Calculated properties

[HSE06//r²SCAN+rVV10] HCl-adsorbed a-HfO2 (2.5 HCl/nm², initially bare surface), lateral cell area of 1.20 nm² (remark: a rebuilt layer, which a real surface needn't reach; one patch of a glass that a learned potential made): ΔE_vac vs. the unmodified surface (referenced to the potential deep in the slab) = -0.05 eV
[PBEsol ΔSCF on HSE06 geometries] HfSiO4/Si(001), O atom (bonded to 2 Si at 1.64 to 1.66 Å with an angle of 141°; 4.2 Å from the defect's centre; 0.1 Å into the Si from the interface) at a Si dangling bond (backed by three Si) (charge -1; 0.3 Å into the Si from the interface) in a stack (remark: atoms' shifts narrowly missed their lab check; one small model of the interface; includes this model's interface dipole): core-level shift (CLS) of O 1s from its mean binding energy inside the pristine (defect-free) amorphous HfSiO4 = -0.67 eV, O 1s ΔBE (initial-state part, ref. mean BE inside a-HfSiO4 without the defect) = -0.09 eV, core-hole relaxation contribution to the O 1s chemical shift vs. the defect-free a-HfSiO4 interior average = -0.58 eV
[r²SCAN+rVV10] P21/c HfO2 with 12.5% of the cations replaced by C, cell and ions relaxed to zero stress, single Hf28C4O64 SQS cell: mean BEC of C = 2.60 e, mean BEC of Hf = 5.04 e, mean BEC of O = -2.37 e
[optB88-vdW//rev-vdW-DF2] bond scission of adsorbed CH2CO that gives CH2C* and O* on copper (111) (remark: not checked against measurements): ΔE_rxn (species adsorbed separately) = 0.56 eV